zinc-blende CdTe (F-43m), P on Te's site by DD-RSH-CAM → distance from the P atom to its nearest neighbour, Te (charge +1) 2.55 Å, displacement of the P atom from the lattice site (charge +1) 1.04 Å, distance from the P atom to its nearest neighbour, Cd (charge 0) 2.51 Å, displacement of the P atom from the lattice site (charge 0) 0.02 Å
magnesium cadmium telluride Mg3CdTe4 (P-43m, no. 215), P_i, chemically ordered alloy by r2SCAN+rVV10 (remark: the guest may have taken a host atom's site) → distance from the P atom to its nearest neighbour, Te (charge +3) 2.61 Å